DFT results

| Compound | System | Theory | ⁷Li principal hyperfine coupling constant of smallest magnitude [MHz] | ⁷Li principal hyperfine coupling constant of intermediate magnitude [MHz] | ⁷Li principal hyperfine coupling constant of largest magnitude [MHz] |
|---|---|---|---|---|---|
| w-aluminum nitride | complex formed by beryllium incorporated on the aluminum sublattice and lithium incorporated on the aluminum sublattice (BeAl–LiAl), charge -1, spin 1, about C1 symmetry, nucleus: Li with 4 N at 1.91 to 2.30 Å, part of the defect, 2.18 Å from the atom with the most spin | HSE06 | -0.65 | 1.24 | -4.63 |